Simulation summary

hydrogen interstitial close to the amorphous SiO2/amorphous InGaZnO4 interface, 0.9 Å inside a-InGaZnO4 from interface 1, coordinated by 1 O (q = +1) or 2 Ga (q = -1) by HISS (remark: one site in one model; one charge is only metastable; the glass itself may hold the carrier; the same calculation in HSE06 missed its lab check) → (+1/-1) charge transition level above the VBM of amorphous InGaZnO4 4.43 eV